First-principles data

Formula; Symmetry; System; experimental value; Theory; Result
BiLuCl6; R-3; -; -; r2SCAN+rVV10; average volume per atom 27.1 Å3/atom
GaInAg2Te2Se2; C2; -; -; r²SCAN; "G 15 GPa; E-modulus 41 GPa"
TcZnO3; Pca21; -; -; r²SCAN; magnetic moment 0.00 μB per atom
Hg3Ca3Sb4; I-43d; -; -; HSE; calculated E_g 0.62 eV
WC-type tantalum(III) nitride; -; (30-31) surface plane; -; r²SCAN; surface formation energy 3.22 J/m^2
HfAlAs; P4/nmm; -; -; GGA-PBEsol; formation energy per atom -0.56 eV per atom
Bi4Ba3O12; Im-3m; -; -; GGA-PBEsol; formation energy per atom -1.65 eV per atom
Au2YbNa2; P42/mnm; -; -; a learned potential, on a structure that the potential relaxed and DFT didn't; "MLIP-relaxed volume (no DFT relaxation) 24.13 Å3/atom; ΔE_f with both energy and relaxation from an ML potential instead of DFT -0.336 eV per atom; energy relative to competing phases from a machine-learning potential, on a geometry optimized with the potential but not with DFT 89 meV atom⁻¹"
Ti6Ba2O; P-3m1; -; -; GGA-PBEsol; formation energy per atom -0.02 eV per atom
Al4CuCaAs2; R-3m; -; -; r²SCAN; calculated E_g 0.00 eV
Y3LaBaSi3O13; P-3; -; -; HSE; "calculated direct band gap 6.09 eV; bandgap calculated with spin–orbit coupling (SOC) 6.09 eV"
Tc2Sc2C3; C2/m; -; -; r²SCAN; "calculated density 6.05 g/cm³; signed distance to the hull of all other phases (positive above) -42 meV atom⁻¹; cohesive energy of the solid 6.73 eV per atom; N(E_F) 0.39 per eV per atom"
Ga; Pnnm; (130) surface; Ga (Cmce): work function 4.2 eV (metallic); GGA-PBEsol; work function φ 4.18 eV
YLaSbTe; R3m; -; -; r2SCAN+rVV10; average volume per atom 31.8 Å3/atom
Mn3Li3Sb2; Cm; -; -; r²SCAN; magnetic moment 0.00 μB per atom
NiCo2Mn3; P-3m1; (10-12) surface plane; -; r²SCAN; surface formation energy 2.34 J/m^2